* gas-phase DI channel e⁻ + MnO3Cl → 2e⁻ + MnO2Cl⁺ + O: ωB97M-V//ωB97X-D3(BJ) (remark: not checked against measurements; unsure, as CCSD(T) disagrees; the double hybrid and the other functionals disagree; spin-contaminated) 0 K thermochemical threshold energy 13.67 eV